{"formula": "Sr₂Rh", "sg": "Pnma, no. 62", "xc": "r²SCAN", "volume [Å³ per atom]": 30.1}
{"formula": "Sr3GeN3", "sg": "R-3", "xc": "r2SCAN shifted to the HSE06 gap", "calculated onset above band gap [eV]": 0.38, "onset of direct absorption at 10 per μm [eV]": 1.46}
{"formula": "Zr₃Sn", "sg": "Pm3̄m, no. 221", "xc": "r²SCAN", "shear modulus [GPa]": 41.2, "Young's modulus [GPa]": 109, "Poisson ratio": 0.33, "density [g/cm³]": 7.31, "hydrostatic bulk modulus [GPa]": 105, "universal anisotropy index": 3.4}
{"formula": "Zr₂Zn₃In", "sg": "Fmmm, no. 69", "xc": "r²SCAN", "permittivity at 633 nm (ε1)": 3.3, "permittivity at 633 nm (ε2)": 18}